{"compound": "AuSnSb", "space_group": "P213", "system": "(001) surface, 6.6 Å film", "method": "DFT-HSE06", "remark": "doubtful: it includes the strain energy of another functional's geometry", "specific surface energy [J/m^2]": 0.5}
{"compound": "HfPt₃Pd₄ (010)", "space_group": "No. 71", "system": "8.0 Å thin film", "method": "SevenNet-l3i5 (machine-learned potential)", "specific surface energy [J/m^2]": 1.5}
{"compound": "CoNi₂Sn₄ (001)", "space_group": "No. 12", "system": "10.0 Å thin film", "method": "PET-OMat-S (machine-learned potential)", "specific surface energy [J/m^2]": 0.8}
{"compound": "RhCo₃Pt₂ (101̄0)", "space_group": "No. 164", "system": "4.6 Å thin film", "method": "DFT-r2SCAN", "specific surface energy [J/m^2]": 2.0}
{"compound": "Sc4Pd2Ag", "space_group": "R-3m", "system": "(0001) surface, 7.4 Å film", "method": "r2SCAN+rVV10", "specific surface energy [J/m^2]": 1.2}
{"compound": "CaLa₂Pd (100)", "space_group": "No. 62", "system": "11.1 Å thin film", "method": "DFT-r2SCAN", "specific surface energy [J/m^2]": 0.9}
{"compound": "W₂RuNi (100)", "space_group": "No. 139", "system": "3.8 Å thin film", "method": "DFT-PBEsol", "specific surface energy [J/m^2]": 3.2}
{"compound": "MgV₂Ir₃ (101)", "space_group": "No. 123", "system": "8.2 Å thin film", "method": "DFT-r2SCAN", "specific surface energy [J/m^2]": 2.5}
{"compound": "Ni₂AuCuSn₄ (101̄0)", "space_group": "No. 164", "system": "7.0 Å thin film", "method": "AM05", "remark": "doubtful: it includes the strain energy of another functional's geometry", "specific surface energy [J/m^2]": 1.2}
{"compound": "CsClF6", "space_group": "R-3m", "system": "(11-20) surface, 8.6 Å film", "method": "DFT-r2SCAN", "specific surface energy [J/m^2]": 0.1}
{"compound": "BaTeSe₂ (001)", "space_group": "No. 15", "system": "14.4 Å thin film", "method": "rVV10", "remark": "doubtful: it includes the strain energy of another functional's geometry", "specific surface energy [J/m^2]": 0.4}
{"compound": "V₄AuC₂S (112̄0)", "space_group": "No. 187", "system": "6.0 Å thin film", "method": "DFT-HSE06", "remark": "doubtful: it includes the strain energy of another functional's geometry", "specific surface energy [J/m^2]": 2.2}
{"compound": "Ti₈Ta (110)", "space_group": "No. 139", "system": "18.4 Å thin film", "method": "DFT-HSE06", "remark": "doubtful: it includes the strain energy of another functional's geometry", "specific surface energy [J/m^2]": 1.8}
{"compound": "WPt5Cu4", "space_group": "P4/mmm", "system": "(110) surface, 3.9 Å film", "method": "DFT-PBEsol", "specific surface energy [J/m^2]": 2.3}
{"compound": "WRu₃ (100)", "space_group": "No. 139", "system": "9.5 Å thin film", "method": "DFT-PBEsol", "specific surface energy [J/m^2]": 3.5}
{"compound": "In₃Se (112̄0)", "space_group": "No. 166", "system": "7.8 Å thin film", "method": "PET-MAD-S 1.6 (machine-learned potential)", "specific surface energy [J/m^2]": 0.3}
{"compound": "Ag₂Te₃ (001)", "space_group": "No. 71", "system": "14.9 Å thin film", "method": "HISS", "remark": "doubtful: it includes the strain energy of another functional's geometry", "specific surface energy [J/m^2]": 0.3}
{"compound": "InGa₄Bi (112̄0)", "space_group": "No. 191", "system": "11.8 Å thin film", "method": "DFT-HSE06", "remark": "doubtful: it includes the strain energy of another functional's geometry", "specific surface energy [J/m^2]": 0.4}
{"compound": "Zr₂Rh₂Au (100)", "space_group": "No. 127", "system": "3.7 Å thin film", "method": "HISS", "remark": "doubtful: it includes the strain energy of another functional's geometry", "specific surface energy [J/m^2]": 1.9}
{"compound": "TaNi₇As₂ (100)", "space_group": "No. 139", "system": "5.5 Å thin film", "method": "DFT-r2SCAN", "specific surface energy [J/m^2]": 1.9}
{"compound": "Zr2Pt3Si4", "space_group": "Cmce", "system": "(110) surface, 10.1 Å film", "method": "DFT-r2SCAN", "specific surface energy [J/m^2]": 1.4}
{"compound": "Sc₃TaNb₂C₆ (010)", "space_group": "No. 12", "system": "9.5 Å thin film", "method": "DFT-PBEsol", "specific surface energy [J/m^2]": 3.2}
{"compound": "YbPdZn", "space_group": "Pnma", "system": "(001) surface, 3.9 Å film", "method": "PET-OMat-S (machine-learned potential)", "specific surface energy [J/m^2]": 1.1}
{"compound": "MgScPt (101̄0)", "space_group": "No. 189", "system": "18.4 Å thin film", "method": "DFT-PBEsol", "specific surface energy [J/m^2]": 1.3}
{"compound": "Nb₂CoAl₃ (101̄0)", "space_group": "No. 194", "system": "4.4 Å thin film", "method": "PBEsol+SOC", "remark": "doubtful: it includes the strain energy of another functional's geometry", "specific surface energy [J/m^2]": 2.2}
{"compound": "Ti₄RuPd (101)", "space_group": "No. 123", "system": "5.8 Å thin film", "method": "DFT-PBEsol", "specific surface energy [J/m^2]": 2.4}
{"compound": "ordered La₂Br₂.₅Cl₀.₅ (010)", "space_group": "No. 12", "system": "4.0 Å thin film", "method": "WC", "remark": "doubtful: it includes the strain energy of another functional's geometry", "specific surface energy [J/m^2]": 0.5}
{"compound": "SrPd₂GaSn (100)", "space_group": "No. 129", "system": "4.6 Å thin film", "method": "DFT (LDA)", "remark": "doubtful: it includes the strain energy of another functional's geometry", "specific surface energy [J/m^2]": 1.0}
{"compound": "Li2SrGeS4", "space_group": "I-42m", "system": "(100) surface, 9.8 Å film", "method": "DFT-PBEsol", "specific surface energy [J/m^2]": 0.5}
{"compound": "La₄SbSe₂S (110)", "space_group": "No. 74", "system": "6.1 Å thin film", "method": "HISS", "remark": "doubtful: it includes the strain energy of another functional's geometry", "specific surface energy [J/m^2]": 0.5}
{"compound": "Ra₂AsI (112̄0)", "space_group": "No. 166", "system": "7.4 Å thin film", "method": "DFT-HSE06", "specific surface energy [J/m^2]": 0.5}
{"compound": "MoPAs (110)", "space_group": "No. 12", "system": "11.8 Å thin film", "method": "HSE12", "remark": "doubtful: it includes the strain energy of another functional's geometry", "specific surface energy [J/m^2]": 1.5}